Q: What does PBEsol on HSE06 geometries give for the complex formed by interstitial hydrogen and magnesium substituting for boron (H_i–Mg_B) in hexagonal BN (at the measured lattice, charge -1, spin 1/2, about Cs symmetry, nucleus: B with 3 N at 1.48 to 1.51 Å, with the most spin) (remark: this charge is never the stable one)?
A: The isotropic component of the boron-11 hyperfine interaction is 63.0 MHz, the axial part b of the boron-11 hyperfine tensor (where A∥ = a + 2b) is 23.2 MHz, the nuclear quadrupole coupling constant of ¹¹B is 0.99 MHz and the net unpaired spin inside the atomic Voronoi polyhedron is 0.359 electrons.

Task: estimate the r²SCAN on HSE06 geometries result for the complex formed by sulfur substituting for carbon and boron substituting for carbon (S_C–B_C) in 4H-SiC (4H polytype, charge 0, spin 1/2, on the hexagonal site of C and the quasi-cubic site of C, about C1 symmetry, nucleus: B with 4 Si at 1.87 to 1.92 Å, part of the defect, 4.82 Å from the atom with the most spin) (remark: probably depends on the cell's size; in a test radical the isotropic part was over 25% off the all-electron value).
Answer: isotropic component of the boron-11 hyperfine interaction 0.10 MHz and axial part b of the boron-11 hyperfine tensor (where A∥ = a + 2b) 0.09 MHz